Computed values

crystal  symmetry  case  theory  remark  result
Zn4GaSi  Pmmm  -  PBEsol  without LO-TO splitting  highest optical phonon frequency at Γ 201 cm⁻¹
CaInGe  C2/m  -  SevenNet-0 (machine-learned potential)  -  G_VRH 6.52 GPa; polycrystalline Young's modulus (Hill) 18.57 GPa; Hill-averaged Poisson ratio 0.424; polycrystalline P-wave velocity 3.150 km/s; polycrystalline transverse sound velocity 1.141 km/s; elastic Debye temperature θD 131.7 K
Cs2TeCl4Br2  I4/mmm  -  LDA  -  mh* (harmonic average over directions) 1.569 m_e
Ca2Cd3Se4Te  Cm  +2.25% uniaxial strain along [100]  PBEsol  -  softest optical mode frequency at q = 0 (negative if unstable) 34.77 cm⁻¹
Ti3NbIn2  P4/mmm  under 10 GPa pressure  PBEsol  -  density of states within about 0.2 eV of the Fermi energy 0.675 states/eV per atom
In6NP2As3  P3m1  -2% (0001) biaxial strain  r2SCAN  without LO-TO splitting  highest optical phonon frequency at Γ 503 cm⁻¹
ZrS3  P21/m  -  PET-OMat-S+D3(BJ) (machine-learned potential)  -  V/N 20.2 Å³/atom
La4CuIn3  Pmm2  +1% [010] uniaxial strain  vdW-DF3-opt1  -  V/N 29.7 Å³/atom